Computed values

- (110) facet of ZnF2, ligand transfer F* + AlCl(CH3)2 → Cl* + AlF(CH3)2, which hands Cl to a top Zn atom (originally bonded to 5 F; already with 1 Cl in place of as many F), 1.65 nm² supercell: r²SCAN+rVV10 (remark: this method missed its lab check on barriers; a higher saddle may lie on the way; a lower path may exist; other bonds change too; the product has a lower form) overall barrier (largest rise from any state to a later one, desorption included) 2.67 eV
- Br-adsorbed InP(110) (θ = 2.7 Br/nm², initially adsorbate-free surface), reaction 1/2 Br2(g) → Br(surface), 1.47 nm² supercell: RPA@PBEsol//r²SCAN+rVV10 (remark: r2SCAN+rVV10 missed its lab check on metals; a rebuilt layer, which a real surface needn't reach) mean reaction energy (from zero up to this coverage) -1.64 eV